We ran r2SCAN (VASP, on a learned potential's structure) on the O-Si⁴⁺-O pathway for silicon migration at a rough Si(001)/SiO2 boundary strained by -1.2% (around site 8, θ(Si-O-Si) = 128° and 133°) and found that its formation energy with the atom's chemical potential taken in crystalline Si is 2.79 eV.